HSE03 run on RuAl5 (I4/mcm), Si incorporated on the Al sublattice (2-fold site), with 10% silicon finished: density of states N(E) averaged over approximately E_F ± 0.4 eV = 0.326 states/eV per atom
PBEsol run on LaYAgZn (F-43m) finished: lowest zone-centre optic mode frequency (negative when imaginary) = 77.40 cm⁻¹
HSE06 run on TiIr3 (P6_3/mmc), (10-11) facet, 9.6 Å thin film (remark: doubtful: it includes the strain energy of another functional's geometry) finished: surface energy σ = 3.14 J/m^2
PBEsol run on TiPt2 (Immm), (010) facet, 7.5 Å thin film finished: density of states N(E) averaged over approximately E_F ± 0.2 eV = 1.114 states/eV per atom
r²SCAN+SOC run on Y3PTe2 (P-3m1), (10-10) facet, 10.7 Å thin film finished: density of states N(E) averaged over approximately E_F ± 0.2 eV = 0.526 states/eV per atom
LDA (VWN) run on Hf2NbC3 (P-3m1), Ta incorporated on the Hf sublattice, 1 out of 8 finished: density of states N(E) averaged over approximately E_F ± 0.4 eV = 0.262 states/eV per atom
PBEsol run on W2CoPt (I4/mmm) finished: density of states N(E) averaged over approximately E_F ± 0.2 eV = 0.774 states/eV per atom, ⟨v_F⟩ = 4.369 10⁵ m/s, G_VRH = 139.7 GPa, Young's modulus (Voigt–Reuss–Hill average) = 365.0 GPa, C11 = 401.9 GPa, C12 = 309.1 GPa
HSE06 run on ordered Hg0.4Zn0.6Se (Cm), neutral Se vacancy (site 2 of 5), 30-atom simulation cell finished: calculated width of the largest electronic gap close to E_F = 1.109 eV, calculated occupied-unoccupied gap = 1.109 eV
LDA run on AgNCO (P2_1/m), Sb incorporated on the O sublattice, 1 out of 8 finished: net spin magnetization integrated over the cell = 1 μB
HSE06 run on FeSi2 (P4/mmm), Os incorporated on the Fe sublattice, 1 out of 8 finished: density of states N(E) averaged over approximately E_F ± 0.4 eV = 0.257 states/eV per atom
LDA run on Ba2TiNbO6 (Fm-3m), neutral interstitial Ti, 40-atom simulation cell finished: density of states N(E) averaged over approximately E_F ± 0.4 eV = 0.249 states/eV per atom
AM05 run on CaBi2RuO6 (R3) finished: density of states N(E) averaged over approximately E_F ± 0.4 eV = 0.384 states/eV per atom, spin polarisation near the Fermi level = -64.10 %, maximum local spin moment = 1.364 μB
r²SCAN+SOC run on ordered Ta3W0.5Mo0.5 (I4/mmm), neutral Mo-on-W antisite defect, 32-atom simulation cell finished: density of states N(E) averaged over approximately E_F ± 0.4 eV = 1.060 states/eV per atom
PBEsol run on VMo6 (R-3m), (0001) facet, 12.6 Å thin film finished: calculated E_g = 0.00 eV
HSE06 run on NaBa2RuO6 (Fm-3m), (110) surface, 11.6 Å film (remark: doubtful) finished: electron affinity χ = 5.02 eV
r2SCAN run on Hf3Ta2C5 (C2/m), neutral Hf-on-Ta antisite defect, 30-atom simulation cell finished: mean outward relaxation of the nearest neighbours around the defect = 0.034 Å, largest host-atom relaxation distance = 0.035 Å